Simulation summary

| formula | case | theory | remark | core-level Hf 4f7/2 binding-energy shift (relative to the substrate's own line) [eV] | initial-state part of the Hf 4f7/2 shift (relative to the substrate's own line) [eV] | final-state (screening) part of the Hf 4f7/2 shift (relative to the substrate's own line) [eV] |
|---|---|---|---|---|---|---|
| hydroxylated monoclinic HfO2(-111) surface (2.3 terminal OH/nm², 2.3 bridging OH/nm²) | surface Hf atom (bonded to 6 O, and to F of the adsorbate; 1.5 Å below the adsorbate-free surface's top heavy atom) beside reacted SiMe3F (split into C3H9Si (on O) and F (on Hf)), areal coverage of 0.76 per square nanometer | r²SCAN ΔSCF on r²SCAN+rVV10 geometries | its lab check passed, but had no case like this; other products may be lower; less sure for a transition metal in a compound | 0.12 | -0.10 | 0.22 |